First-principles data

We ran r2SCAN on the Ti-Nb-Mo-Al compound TiNbMoAl in P4mm (remark: metallic, and in good metals electrons carry most of the heat) and found that its electronic thermal conductivity by Wiedemann Franz at 300 K is 24 W/(m K), its bulk over shear modulus is 2.10, its longitudinal sound speed is 6.29 km/s, its transverse sound speed is 3.39 km/s, its mean sound speed is 3.79 km/s, its Debye temperature is 444 K and its minimum lattice thermal conductivity is 1.1 W/(m K).